Computed values

r2SCAN ΔSCF on r2SCAN+rVV10 geometries predicts that a C atom (in a molecule with no bond to the surface; bonded to H, 2 C and Ir; C-C 1.43 to 1.52 Å, C-Ir 2.12 Å; one of 4 alike) of intact adsorbed (1,5-cyclooctadiene)(ethylcyclopentadienyl)iridium on (101) surface of α-cristobalite SiO2 with a single-silanol density of 4.9 nm⁻² (θ = 0.61 nm⁻²) (remark: its lab check passed, but had no case like this) has a core-level C 1s binding energy (from the vacuum level of the adsorbate-free surface, calibrated to one measured line) of 289.47 eV. HSE06 ΔSCF on r2SCAN+rVV10 geometries gives a C atom (bonded to 3 H and N; one of 8 alike) of intact adsorbed Hf(NMe2)4 on hydroxylated monoclinic HfO2(001) surface (7.6 bridging OH/nm²) (θ = 0.95 nm⁻²) (remark: its lab check passed, but had no case like this; at best metastable, as a reacted form is lower) a core-level C 1s binding energy (from the vacuum level of the adsorbate-free surface, calibrated to one measured line) of 290.41 eV.